{"formula": "surface reaction RhCl(CO)2(ads) + BH2(ads) → Rh(CO)2(ads) + BH2Cl(ads) on Rh(211)", "xc": "rev-vdW-DF2", "Rh-Cl distance in the transition state (breaking bond) [Å]": 2.89, "Cl-B distance in the transition state (forming bond) [Å]": 2.19, "magnitude of the transition state's imaginary frequency (rigid slab) [cm-1]": 198, "net Bader charge on the adsorbate in the transition state [e]": -0.47, "zero-point correction to the forward barrier [eV]": 0.07}
{"formula": "RhCl3(a) + SiH3(a) → RhCl2(a) + SiH3Cl(a) step at the silicon-terminated (011) plane of the MnP-type phase of RhSi (indexed with b < a < c)", "xc": "rev-vdW-DF2", "remark": "further bonds break past the saddle", "Rh-Cl distance in the transition state (breaking bond) [Å]": 2.44, "Cl-Si distance in the transition state (forming bond) [Å]": 2.82, "magnitude of the transition state's imaginary frequency (rigid slab) [cm-1]": 173, "net Bader charge on the adsorbate in the transition state [e]": -1.70, "zero-point correction to the forward barrier [eV]": -0.05}